Simulation summary

Crystal, Space group, System, Functional, Result
ordered AlP₀.₂₅As₀.₇₅, "Pmm2, orthorhombic", "-4.5% uniaxial strain along [001], other dimensions held", evGW@r2SCAN, theoretical band gap 1.92 eV
V₂Ni₅Pd, "I4/mmm, tetragonal", -, PET-OMat-S (machine-learned potential), volume 11.9 Å³/atom
HfPdCu, "P4/nmm, tetragonal", -, DFT (PBEsol), lowest optical phonon at the zone centre (negative if imaginary) 75.68 cm⁻¹; resistivity from phonons at 300 K (in the basal plane) 11.55 μΩ cm; resistivity from phonons at 300 K (along c) 17.96 μΩ cm; electron-phonon coupling constant λ 0.226; electrons' mean free path at 300 K 14.96 nm
NiAs-type MgSe, -, +1.5% biaxial strain in the (0001) plane, r2SCAN meta-GGA, volume 21.0 Å³/atom